Simulation summary

HSE06 predicts that cubic ScAgCuMg (space group F-43m, No. 216) has a formation energy of -0.2 eV per atom.